Calculated properties

Task: estimate the SevenNet-0+D3(BJ) (machine-learned potential) result for Bi2GaAlO6 [P-6m2] (remark: without LO-TO splitting).
Answer: highest-frequency Γ mode without LO–TO splitting 745 1/cm